zinc blende AlN co-doped with 12.5% Zn and 12.5% Hf on the cation sites, fully relaxed, single Al₃₆Zn₆Hf₆N₄₈ SQS by r2SCAN meta-GGA (remark: the same calculation in HSE06 missed its lab check) → computed band gap (counting any defect levels) 2.44 eV
ZrO₂:Bi (Pca2₁, 6.25% cation-site substitution, 1.56% of O sites vacant for charge balance), stress-free boundary conditions, one quasirandom Zr₃₀Bi₂O₆₃ simulation cell, whole-cell polarization switching that swaps polar and spacer layers by HSE06 on r2SCAN+rVV10 geometries → computed band gap (at the transition state) 3.95 eV